Simulation summary

Within transition-state theory on optB88-vdW//r2SCAN+rVV10, butylamine adsorbed on a-Si3N4 with 4.3 NH2/nm² and 4.3 NH/nm² (1.16 nm² cell) (remark: not checked against measurements; one patch of a glass that a learned potential made; the slab has a lower form) is found to have a Arrhenius activation energy of molecular desorption (250 °C) of 0.81 eV, a log10 of the rate constant of molecular desorption in s⁻¹ (150 °C) of 8.8, a log10 of the rate constant of molecular desorption in s⁻¹ (250 °C) of 10.6, a log10 of the rate constant of molecular desorption in s⁻¹ (350 °C) of 11.9 and a log10 of the rate constant of molecular desorption in s⁻¹ (450 °C) of 12.7.